Simulation summary

Calculations on Y2HfO5 (C2/c) with DFT (r2SCAN) yield an atomic volume of 13.6 Å3/atom. Calculations on TlMg12Zn3Se16 (I-43m) with DFT (r2SCAN) (remark: the magnetic order is undecided) yield a maximum local magnetic moment of 0.18 μB, a magnetisation μ_0M of 0.00 T and a ferromagnetic stabilization energy relative to the lowest competing magnetic order of -1 meV per magnetic atom. With r2SCAN+rVV10, we obtain for the (101) surface of La3InTe2 (Cmcm) an electron work function of 3.04 eV. Calculations on ZnAl2As2Te (Cc) with derived from a search for surface states (r2SCAN) yield a fraction of the bulk semilocal band gap retained at the surface of 85 %. With r2SCAN+U+rVV10, we obtain for the (010) surface of LiCrF6 (P-1) a γ_surf of 0.16 J m⁻². With hybrid DFT (HSE06), we obtain for Hf3CoIrCuInSb2 (P3m1) a calculated smallest valence-to-conduction band separation at the same k-point of 1.33 eV and a calculated energy gap including spin-orbit interaction of 0.82 eV. Calculations on Tl4PbTe3 (I4/mcm) with r2SCAN+rVV10 yield a compression modulus of 33 GPa. With r2SCAN+rVV10, we obtain for Sc3TaC3 (C2/m) a formation energy from the elements of -0.74 eV per atom. Calculations on Sr16Co7PtMo8O48 (P-1) with r2SCAN+U yield a volumetric mass density of 5.88 g/cm³ and an E_hull (compound itself excluded from the hull) of 25 meV per atom. Calculations on CrTe7O16 (P1) with DFT (r2SCAN) yield a volumetric mass density of 5.75 g/cm³, an E_hull (compound itself excluded from the hull) of 36 meV per atom and a cohesive energy E_c of 3.88 eV per atom. With hybrid DFT (HSE06), we obtain for KB5C (P4mm) a calculated band-gap energy of 1.63 eV. With DFT (r2SCAN), we obtain for Ti4Au4C3 (P-6m2) an elastic shear modulus of 74 GPa and an E of 195 GPa. Calculations on Be2GeSiP4 (I-4) with r2SCAN+rVV10 yield an elastic shear modulus of 74 GPa and an E of 176 GPa. With DFT (r2SCAN), we obtain for Ba3ZnO4 (I-43d) a net magnetic moment μ of 0.00 μ_B/atom. Calculations on the (100) surface of Ba2IrTaO6 (Fm-3m) with DFT (r2SCAN) yield a γ_surf of 1.39 J m⁻². With DFT (r2SCAN), we obtain for Li2Ta7Se12 (P-31m) a volumetric mass density of 8.80 g/cm³, an E_hull (compound itself excluded from the hull) of 8 meV per atom, a cohesive energy E_c of 5.25 eV per atom and a total density of states (TDOS) at E_F of 0.23 per eV per atom. With r2SCAN+rVV10, we obtain for KScTe2 (R-3m) a formation energy from the elements of -1.48 eV per atom. With DFT (r2SCAN), we obtain for a (11-20)-oriented CrSn6Ge6Te13 surface (R3) (remark: perhaps lowered by a distortion) a γ_surf of 0.27 J m⁻². Calculations on a (1 2 0)-oriented MgBeSe2 surface (Pna21) with r2SCAN+rVV10 yield a γ_surf of 0.58 J m⁻². Calculations on Lu6YO9(OH)3 (P-6) with DFT (r2SCAN) yield a formation energy from the elements of -3.14 eV per atom. With r2SCAN+rVV10, we obtain for CsSc13Hf6S32 (P2/m) a volumetric mass density of 3.49 g/cm³, an E_hull (compound itself excluded from the hull) of 29 meV per atom and a cohesive energy E_c of 5.77 eV per atom. With DFT (r2SCAN), we obtain for CoAlSi (Pnma) an atomic volume of 13.6 Å3/atom. Calculations on In15GeIrSi7O40 (P1) with r2SCANh yield a calculated band-gap energy of 1.88 eV. Calculations on FeBAs (Cmcm) with DFT (r2SCAN) yield an atomic volume of 12.7 Å3/atom. With G0W0@r2SCAN, we obtain for HgSCl (P-3m1) a calculated fundamental band gap from G₀W₀ of 1.82 eV. With r2SCAN+rVV10, we obtain for Cs3Ca2F7 (I4/mmm) a formation energy from the elements of -3.65 eV per atom. Calculations on a (0001)-oriented C14 YRu2 surface with DFT (r2SCAN) yield a γ_surf of 1.93 J m⁻². With DFT (r2SCAN), we obtain for Zr7Co4ZnAs8 (P3m1) a net magnetic moment μ of 0.00 μ_B/atom. Calculations on Ca2AuBi (Fm-3m) with HSE06 with spin-orbit coupling yield a minimum direct gap minus fundamental gap from HSE06 with spin-orbit coupling of 0.02 eV and a SOC-induced band gap narrowing (HSE06) of -0.20 eV. Calculations on BaLa2NiO5 (P-421m) with r2SCAN+U+rVV10 yield a maximum local magnetic moment of 1.60 μB, a magnetisation μ_0M of 0.00 T and a ferromagnetic stabilization energy relative to the lowest competing magnetic order of -128.6 meV per magnetic atom. Calculations on Cs6CaV2O8Te (P-3m1) with DFT (r2SCAN) yield a formation energy from the elements of -2.37 eV per atom. Calculations on Ruddlesden–Popper Ba3Sn2O7 with DFT (r2SCAN) yield an electronic contribution to the dielectric constant from r2SCAN of 4.12.